Calculated properties

* La2O6ScTi (P21/c, No. 14): DFT-HSE06 maximum spin magnetic moment on a single atom 0.723 μB
* F2H2OV2 (C2/c, No. 15): DFT-PBEsol compression modulus 76 GPa
* Cu4GeSe8SnZn2 (C2, No. 5): DFT-PBEsol volume 22.1 Å3/atom
* H6Li2O6Pt (P-3, No. 147): HSEsol theoretical minimum direct band gap 4.536 eV
* Co3Cu (R-3m), (11-20) surface, 7.4 Å film: DFT-r2SCAN surface formation energy 2.42 J m-2
* SSn2Te (010) surface (Pmc21, No. 26), d_slab = 4.6 Å: DFT-HSE06 (remark: doubtful: the cells may differ in a second way, such as a distortion that only some of them made, so their differences needn't come from the stated change) surface formation energy 0.12 J m-2
* Hf6PtSe2 (P-62m, No. 189): DFT-r2SCAN length of lattice vector a 7.458 Å, cell parameter along the c axis 3.635 Å, crystal density 13.51 g/cm³, mean nearest-neighbour (NN) spacing 2.764 Å, minimum atomic pair distance r_min 2.646 Å
* Al3Ir2La (Cmcm, No. 63), neutral point defect Al_i, 24-atom simulation cell, with respect to the elemental phases: DFT-r2SCAN defect formation energy 2.05 eV